Si(100)-(2×1):Cl with one Cl on each dimer atom, etch step (*Si)2(*SiCl)SiCl + Cl(g) → (*Si)2SiCl2 + *SiCl• (Cl• breaking the Si-Si dimer bond), lateral cell area of 1.18 nm²; r2SCAN+rVV10 (remark: without the halogen atom's spin-orbit coupling); zero-point vibrational energy correction to the adsorption energy before reaction: 0.01 eV; zero-point energy correction to the reaction energy, from separated reactants to product: 0.03 eV